Simulation summary

Formula  Space group  System  Functional  Remark  Result
SiH2Cl2(ads) on Mo(321)  -  -  detailed balance with unit sticking on r2SCAN+rVV10//rev-vdW-DF2  the same calculation in rev-vdW-DF2 missed its lab check on binding energies; some starts fell apart, so it may be short-lived  log10 k_des(200 °C) in s⁻¹ 6.3; log10 k_des(300 °C) in s⁻¹ 7.9; log10 k_des(400 °C) in s⁻¹ 9.1
C2H2 on the Al-terminated (110) surface of Al3Ti  -  -  detailed balance with unit sticking on rev-vdW-DF2  this method missed its lab check on binding energies  log10 k_des(200 °C) in s⁻¹ -6.8; log10 k_des(300 °C) in s⁻¹ -2.7; log10 k_des(400 °C) in s⁻¹ 0.2
amorphous Al2O3 film surface with an areal OH density of 7.2/nm²  -  reaction O-H* + MoO2Cl2 → O-MoO2Cl* + HCl at a full inhibitor layer of benzotriazole (bound by benzotriazole + OH* → C6H4N3* + H2O; 3.6 per nm²), less one molecule per cell,, simulation cell cross-section 1.11 nm²  optB88-vdW//r2SCAN+rVV10  not checked against measurements; one patch of a glass that a learned potential made; the slab has a lower form  ETS relative to the separated reactants -0.42 eV; activation barrier relative to the adsorbed state 0.95 eV; energy change of reaction from isolated reactants to adsorbed products -0.63 eV; E(separated products) − E(separated reactants) -0.34 eV
H-terminated Si(100)-(2×1) (one H per dimer atom)  -  band of the bend of CH bonded to two C and Ru (the 5th highest in wavenumber of 6 such; 2 modes per cell) at the reacting site after the step Si-H* + RuCp2 → Si-Ru(C5H5)* + CpH, supercell cross-section 1.2 nm²  rev-vdW-DF2  not checked against measurements; the product may have lower forms  infrared band strength per cell for out-of-plane polarisation 0.1 km/mol
underdense amorphous InGaZnO4 of density 5.53 g/cm³  -  In atom (with a share of the trapped electrons; neighbours O at 2.13, 2.23 and 2.30 Å; nearest metal Zn at 2.82 Å; 4.48 Å from the defect) at interstitial H (charge -1; as a hydroxyl; nearest metals Zn at 2.3 Å, Zn at 2.4 Å, Ga at 3.0 Å, In at 3.0 Å and Zn at 3.0 Å)  r2SCAN ΔSCF  not checked against measurements; a learned potential made the glass; metals trap two of the electrons, and in HSE06 such forms are almost never as stable as charge +1; includes a lasting rearrangement of the glass; without the cell's charged background, about 0.2 eV higher per unit of positive charge  In 3d core-level binding energy shift relative to the In average in the defect-free film -0.45 eV
β-trisilicon tetranitride  P6_3/m  Y on the Si site (Y_Si), charge +1, spin 1, about Cs symmetry, nucleus: N with 3 Si at 1.73 to 1.75 Å, 2.59 Å from the atom with the most spin  hybrid DFT (HSE06)  -  ¹⁴N Fermi contact hyperfine constant 6.01 MHz; dipolar hyperfine coupling T of ¹⁴N (A∥ = A_iso + 2T) 3.17 MHz; ¹⁴N quadrupole coupling constant e²qQ/h -1.79 MHz; electric field gradient asymmetry parameter 0.02; ∫(ρ↑ − ρ↓) dV over the atom's Voronoi cell 0.111 electrons; atomic s spin population ρs (PAW sphere) 0.006 electrons
W(CO)6 adsorbed on the fluorinated wurtzite ZnO(10-10) surface with a surface F density of 11.9 nm⁻²  -  adsorbed without dissociation, 0.75/nm²  r2SCAN+rVV10  not checked against measurements; the surface is metastable, as it has a lower form  binding energy to the surface (negative if bound) -0.76 eV
gaseous GeCl(CO)  -  name: carbonylchlorogermanium  ωB97M-V//ωB97X-D3(BJ)  not checked against measurements  adiabatic electron affinity (EA_a) 1.47 eV
surface reaction Co(CH3N(CH3)CH2CHN(CH3)CH3)(ads) → Co(ads) + CH3N(CH3)CH2CHN(CH3)CH3(ads) on CoSi2(111) (Si termination)  -  -  r2SCAN+rVV10//rev-vdW-DF2  the same calculation in rev-vdW-DF2 missed its lab check  barrier height from the adsorbed reactant to the transition state 0.78 eV
amorphous InGaZnO_x (In/Ga/Zn molar ratio 1/1/2)  -  O atom (of a hydroxyl; neighbours Zn at 2.14 Å (which has 5 O), In at 2.18 Å (6 O), In at 2.37 Å (6 O); H at 0.967 Å; 0.97 Å from the defect) at interstitial H (charge +1; as a hydroxyl; nearest metals Zn at 2.5 Å, Zn at 2.6 Å, In at 2.7 Å, In at 2.8 Å and Ga at 2.9 Å)  r2SCAN ΔSCF  a learned potential made the glass; includes a lasting rearrangement of the glass; without the cell's charged background, about 0.2 eV higher per unit of positive charge  O 1s core-level binding energy shift relative to the O average in the defect-free film 1.51 eV
monoclinic P21/c HfO2 with 3.12% cation-site Sr doping and 1.56% of O sites vacant for charge compensation  -  epitaxially strained to the (001) plane of the polar phase at 0% biaxial strain, in its own lowest-energy orientation, single Hf31SrO63 SQS  HSE06 on r2SCAN+rVV10 geometries  not checked against measurements  energy of the highest filled state with respect to the polar Pca2_1 film's, with the anions as the alignment reference -0.02 eV; ΔEC relative to the polar Pca21 film (aligned at the anions) 0.15 eV
amorphous SiBCN network in which 8% of the atoms are hydrogen (simulation cell Si28B24N54C8H10)  -  reaction Si-C + HBr → Si-Br + H-C of one molecule with one Si-C bond, for one 1.93 Å Si–C bond selected for low transition-state energy, attacked Si coordinated by 3 N and 1 C, leaving C by 2 B and 2 Si, at 95°, 112° and 129° to the breaking bond  PBE0-D3(BJ) on r2SCAN+rVV10 geometries  not checked against measurements; the glass is a bond-switching model; this glass's gap and easiest reactions may be those of defects  E(pre-reaction complex) − E(empty glass) − E(free molecule) -0.61 eV
ZrO2:Yb (Pca2₁, 6.25% cation-site substitution, 1.56% of O sites vacant for charge balance)  -  fully relaxed, one Zr30Yb2O63 SQS, uniform shift-across (SA) switching path through Pbcm, O passing through the cation planes  DFT (r2SCAN)  the same calculation in r2SCAN+rVV10 missed its lab check; real films switch at far lower fields  intrinsic Ec from the steepest slope of the path (forward) 16.2 MV/cm; intrinsic switching field from the maximum slope of the energy path, backward 15.1 MV/cm
amorphous InGaZnO_x (In/Ga/Zn molar ratio 4/1/1)  -  O atom (bonded to 2 Ga and 1 Zn; 2.98 Å from the defect) at an O vacancy (charge 0; the missing O was bonded to 1 In and 2 Ga; nearest metals Ga at 1.4 Å, In at 1.9 Å, Ga at 2.0 Å, In at 3.5 Å and In at 3.6 Å)  HSE06 on r2SCAN geometries  such values missed their lab check; a learned potential made the glass  ¹⁷O quadrupole coupling C_Q (eQV_zz/h) 5.59 MHz
gas-phase reaction GaCl2(OSiH3) → GaCl(OSiH3) + Cl  -  -  PBE0-D3(BJ)  -  Ga-Cl internuclear distance to the outgoing ligand in the undissociated reactant 2.109 angstrom; Σ(Wiberg-Mayer bond orders) to the leaving ligand 0.98; relaxed force constant of the cleaved bond, before cleavage 261 N/m; q_Bader(leaving ligand) in the reactant -0.56 e; electronic dissociation energy to unrelaxed fragments 411 kJ/mol
reaction cyclo[CH(Si)CHCHCHCH]* → (Cp)* + Si* on Si-terminated Mo3Si(110)  -  -  harmonic transition-state theory on RPBE//rev-vdW-DF2  -  log10 k_fwd (s⁻¹) at 200 °C 7.9; log10 k_fwd (s⁻¹) at 300 °C 8.7; log10 k_fwd (s⁻¹) at 400 °C 9.2; log₁₀(k_−1/s⁻¹), reverse step, per site with θ = 1 for each reacting adsorbate, T = 300 °C 8.2
Ir(111)-(2×2)-O (θ = 1/4, fcc sites)  -  C atom (bonded to H and 2 C, and to Ir of the surface) of intact adsorbed MgCp2, coverage = 0.98/nm2  r2SCAN ΔSCF on r2SCAN+rVV10 geometries  not checked against measurements; partly dissociated, with a bond stretched by over 18%  core-level C 1s binding-energy shift (relative to C bonded to H, 2 C and Mg in gaseous MgCp2, after adding the adsorbate-free surface's work function) -0.57 eV; initial-state part of the C 1s shift (relative to C bonded to H, 2 C and Mg in gaseous MgCp2, after adding the adsorbate-free surface's work function) 1.90 eV; final-state (screening) part of the C 1s shift (relative to C bonded to H, 2 C and Mg in gaseous MgCp2, after adding the adsorbate-free surface's work function) -2.47 eV
near-interface regular Si-Si bond in SiO2 on Si(001)  -  0.2 Å into the amorphous SiO2 from interface 2, total charge 0, reaction: Si-Si + HCl → Si-Cl + H-Si  HSE06 + transition-state theory with a kT/h prefactor  one path at one site in one model; an end point may not be fully relaxed; more than one step, with one saddle converged; not checked against measurements  log10 of the forward rate constant (s⁻¹) from the ZPE-corrected barrier at 125 °C -20.0; log10 of the forward rate constant (s⁻¹) from the ZPE-corrected barrier at 400 °C -6.3
amorphous HfO2 between TiN(001) electrodes with 5.2 more O per nm²  -  Hf atom (bonded to 6 O at 1.96 to 2.20 Å and 1 N at 2.57 Å; 2.1 Å from the defect's centre; 2.5 Å into the amorphous HfO2 from the electrode's outer plane) at an O vacancy (2.1 Å into the amorphous HfO2 from the electrode's outer plane) in a stack  r2SCAN ΔSCF  atoms' shifts narrowly missed their lab check; one small model of the interface; the stack has a lower, rebuilt form; includes a wider rearrangement of the stack; atoms move off their sites; the shift's zero is unsure by a few tenths of an eV; the frozen core made Hf's shifts 21% too large in test molecules  Hf 4f binding energy shift with respect to the average in defect-free amorphous HfO2 at 3–5.5 Å from the metal -0.12 eV
cation–anion codoped Pca2₁ HfO2 (Y on 12.5% of cation sites, F on 6.25% of anion sites)  -  zero stress, single Hf28Y4O60F4 SQS, single domain, axis 1 ∥ long axis, axis 3 ∥ P (fluorite reference)  DFT (LDA)  not checked against measurements  elastic stiffness coefficient c11 (Voigt notation) 406 GPa; elastic stiffness coefficient c22 (Voigt notation) 391 GPa; elastic stiffness coefficient c33 (Voigt notation) 385 GPa; elastic stiffness coefficient c23 (Voigt notation) 140 GPa; elastic stiffness coefficient c13 (Voigt notation) 136 GPa; elastic stiffness coefficient c12 (Voigt notation) 165 GPa
gas-phase reaction Hf(CH3O)(MeCp)2(CH3) + cyclo[NHSiH2NHSiH2] → Hf(NHSiH2NHSiH2OCH3)(MeCp)2(CH3)  -  second reactant: a molecular model of a silazane ring of two Si; surface modeled: silicon nitride  ωB97M-V//ωB97X-D3(BJ)  -  Eckart transmission coefficient for the highest-energy transition state at 100 °C 1; Eckart transmission coefficient for the highest-energy transition state at 200 °C 1; Eckart transmission coefficient for the highest-energy transition state at 300 °C 1; Eckart transmission coefficient for the highest-energy transition state at 400 °C 1
hydrolytic Zr–N bond scission by H2O in aqueous solution (oxidised zirconium nitride surface modelled as a Zr(OH)3-NH2 cluster)  -  hydrolysis in pure water, 3 additional explicit water molecules  r2SCAN-D4/SMD//B3LYP-D4  this method missed its lab check; the change with temperature is unreliable; the metal has fewer neighbors than in many solids, so may react far more easily than its film; the metal may hold too few waters; ωB97M-V's barriers on metals are below measured ones  log10 of the pseudo-first-order Eyring rate constant per bond in s⁻¹ at 80 °C in pure water 6.4; log10 of the pseudo-first-order Eyring rate constant per bond in s⁻¹ at 160 °C in pure water 7.5
AB-type thermal ALD process (A = Rh(CH2CHCH2)3, B = SiH3CH3) for RhSi on Si-terminated RhSi(011) in the MnP structure (lattice constants b < a < c)  -  doses: 10 Pa for 2 s then 100 Pa for 10 s, with 5 s purges  a mean-field microkinetic model on rev-vdW-DF2 (worse than guessing on published processes)  this model missed its lab check; growth from the precursor alone may be false; the precursor already loosens a ligand as it lands; the model has no sink for the precursor's carbon, so any that stays limits growth; self-limited growth, with solid C favoured; the amount may depend on the film's assumed reach  net per-cycle Rh growth at 200 °C 3.1 atoms/nm²; net per-cycle Si growth at 200 °C 4.2 atoms/nm²
diplatinum silicide (Pt2Si)  I4/mmm  0.2 atomic percent excess silicon  r2SCAN + transition-state theory with r2SCAN vibrations  this method missed its lab check on diffusion in compounds; a lower path may exist  local Arrhenius slope −kB ∂ln D/∂(1/T) at 300 °C for net-transport, non-tracer D of Pt within the basal plane 0.74 eV; log10 D of Pt (D in cm²/s, net transport, not tracer) at 100 °C, perpendicular to the c axis -15.9; log10 D of Pt (D in cm²/s, net transport, not tracer) at 300 °C, perpendicular to the c axis -12.3; log10 D of Pt (D in cm²/s, net transport, not tracer) at 400 °C, perpendicular to the c axis -11.4; basal-plane Arrhenius prefactor of the net-transport diffusivity of Pt, not tracer 1e-06 cm²/s; basal-plane activation volume ΔV* of the net-transport diffusion coefficient of Pt (not the tracer coefficient) 0.43 atomic volumes
anatase TiO2  I41/amd  Ga migration by the interstitial mechanism, path: the lowest for long-range travel, charge +3  DFT (r2SCAN)  not checked against measurements  diffusion barrier at -1.5% volume change under isotropic (hydrostatic) strain 0.879 eV; diffusion barrier at +1.5% volume change under isotropic (hydrostatic) strain 0.877 eV; diffusion barrier at -2% equibiaxial strain in the (001) plane 0.835 eV; diffusion barrier at +2% equibiaxial strain in the (001) plane 0.985 eV; Em under [100] uniaxial stress at -1% strain (most favourable orientation) 0.821 eV; Em under [100] uniaxial stress at +1% strain (most favourable orientation) 0.857 eV
C  Fd-3m  Cu on C's site, net spin 2 μB at charge +1 and 3 μB at charge 0  hybrid DFT (HSE06)  the spin is unsure; such values missed their lab check  photoluminescence linewidth at 0 K for recombination of a conduction-band electron with the defect in charge state +1 0.20 eV; full width at half maximum of the emission band at 0 K for hole capture at charge 0 0.20 eV
the gas-phase reaction ZrF3 → ZrF2 + F  -  -  a collision-limit estimate on ωB97M(2)//PBE0-D3(BJ) with Lindemann falloff  not checked against measurements; a ground state's spin is unsure  log10 of the upper-bound rate coefficient in s⁻¹ (300 °C, 100 Pa N2 buffer gas) -46.5
TiI3 adsorbed on the TiSi2 (131) facet terminated by silicon and titanium (C54 structure, a axis shortest, c axis longest)  -  -  RPBE//rev-vdW-DF2  the same calculation in rev-vdW-DF2 missed its lab check  ΔE_ads (negative for stable adsorption) -2.96 eV; ΔEf (vs. Ti(s), HI(g), H2(g)) -5.55 eV
aqueous conversion of [TiCl(OH)4]⁻ (trigonal bipyramidal, singlet) to [TiOCl(OH)2(H2O)2]⁻ (octahedral, singlet)  -  balancing H2O in the liquid state  PBE0-D3(BJ)/SMD//B3LYP-D4 with no outer waters  not checked against measurements  standard Gibbs energy change (ΔG°, 25 °C) 27.2 kJ/mol
Si0.5Ge0.5(100)-(2×1) with its dimer atoms each bearing one H  -  etch step (*Ge)2(*SiH)GeH + H2O(g) → (*Ge)2(*SiH)Ge(OH) + H2(g) (H2O replacing H), 1.22 nm^2 surface supercell  RPBE//r2SCAN+rVV10  not checked against measurements; one random arrangement of the alloy  binding energy of the reactant on the surface before reaction (negative if bound) 0.09 eV; energy of reaction between the separated reactants and the separated products 0.11 eV; reaction energy with products still adsorbed, relative to the separated reactants 0.18 eV; desorption energy (E_des) of the gas-phase product -0.07 eV
amorphous InGaZnO_x (In/Ga/Zn molar ratio 2/1/2)  -  In atom (bonded to 6 O at 2.06 to 2.38 Å), undefected host, quenched structure no. 1  HSE06 on r2SCAN geometries  such values missed their lab check, which had only other elements; a learned potential made the glass  ¹¹⁵In NQCC (C_Q) -295 MHz
ligand substitution reaction [Y(H2O)8]³⁺ + NH2OH → [Y(NH2OH)(H2O)7]³⁺ + H2O in water  -  ligand, in any protonation state: hydroxylamine  r2SCAN-D4/SMD//B3LYP-D4 with 12 explicit outer waters  the same calculation in ωB97M-V/SMD missed its lab check; the method's mean absolute error on like measurements is 1.9 log units  log10 K_assoc at T = 25 °C 4.3